Computed values

crystal & space group & system & theory & remark & result \\
\hline
bixbyite In₂O₃ & Ia3̄ & oxygen self-interstitial, charge 0, C1 symmetry & RPBE at r2SCAN's lattice & - & length of the defect's O-O bond 1.504 angstrom \\
bare Rh(111) & - & O atom (in O2; bonded to O, and to 2 Rh of the surface) of reacted O3 (split into O (on Rh) and O2 (on Rh)), coverage 1.01 per nm² & r2SCAN+rVV10 & other products may be lower & O–O bond length 1.41 angstrom; min. O-Rh bond length (to surface) 2.07 angstrom; longest adsorbate–surface O–Rh bond 2.08 angstrom; perpendicular height above the outermost heavy atom of the adsorbate-free substrate 1.7 angstrom \\
gaseous ozone (O3) & - & O atom (bonded to 2 O), isolated molecule & r2SCAN+rVV10 & - & O–O bond length 1.26 angstrom \\
beta-Ga₂O₃ & - & complex of a zirconium atom occupying a gallium lattice site and an oxygen self-interstitial, charge +1, at a 6-fold site of Ga and a 3-fold site of O, C1 symmetry & DFT-r2SCAN & the structure may be metastable in r2SCAN & length of the defect's O-O bond from a single-k-point calculation in a supercell of 80 sites 1.522 angstrom; net μ_spin 0 μB \\
quartz (SiO₂) & P3₂21 & oxygen self-interstitial, charge +1, C1 symmetry & DFT-r2SCAN & - & length of the defect's O-O bond 1.332 angstrom; net μ_spin 1 μB \\
clean C54-TiSi₂(001) & - & O atom (bonded to O, and to Ti of the surface) of intact adsorbed O2, coverage 0.64 per nm² & r2SCAN+rVV10 & the thin slab distorts; the surface is metastable, as it has a lower form; at best metastable, as a reacted form is lower & O–O bond length 1.45 angstrom; O–Ti bond length to the surface 1.89 angstrom; perpendicular height above the outermost heavy atom of the adsorbate-free substrate 1.6 angstrom \\
α-Al₂O₃ & - & oxygen self-interstitial, charge 0, C2 symmetry & DFT-r2SCAN & - & length of the defect's O-O bond 1.462 angstrom; net μ_spin 0 μB \\
(1̄11)-oriented monoclinic HfO₂ after surface hydroxylation (2.3 × 10¹⁴ terminal and 2.3 × 10¹⁴ bridging OH groups/cm²) & - & surface O atom (bonded to O and 3 Hf; 1.3 Å below the adsorbate-free surface's top heavy atom) beside reacted XeF2 (split into Xe (on Hf) and 2 × F (on Hf)), coverage 0.76 per nm² & r2SCAN+rVV10 & other products may be lower & O–O bond length 1.49 angstrom; shortest O–Hf bond 2.26 angstrom; longest O–Hf bond length 2.39 angstrom \\
baddeleyite (ZrO₂) & - & oxygen self-interstitial, charge 0, at a 3-fold site of O, C1 symmetry & DFT-r2SCAN & - & length of the defect's O-O bond 1.476 angstrom; net μ_spin 0 μB \\
monoclinic ZrHfO₄ & Pc & oxygen self-interstitial, polar orthorhombic phase, Hf and Zr in alternate (001) planes, charge 0, at a 3-fold site of O, C1 symmetry & PBEsol at r2SCAN's lattice & the structure may be metastable in r2SCAN & length of the defect's O-O bond 1.447 angstrom \\
amorphous Si3N4 with 4.3 NH2 and 4.3 NH per nm² & - & O atom (bonded to O, and to Si of the surface) of intact adsorbed O3, coverage 0.86 per nm² & r2SCAN+rVV10 & one small patch, and a learned potential made the glass; the surface is metastable, as it has a lower form; at best metastable, as a reacted form is lower & O–O bond length 1.39 angstrom; O–Si bond length to the surface 1.79 angstrom; perpendicular height above the outermost heavy atom of the adsorbate-free substrate -0.3 angstrom \\
bare Al(111) & - & O atom (bonded to O, and to Al of the surface; one of 2 alike) of intact adsorbed O3, coverage 0.91 per nm² & r2SCAN+rVV10 & at best metastable, as a reacted form is lower & O–O bond length 1.47 angstrom; O–Al bond length to the surface 1.83 angstrom; perpendicular height above the outermost heavy atom of the adsorbate-free substrate 1.8 angstrom \\